Computed values

When Zn4SO3 (P-43m, #215) is calculated with PET-OMAD-S (machine-learned potential), the bulk modulus is 120 GPa.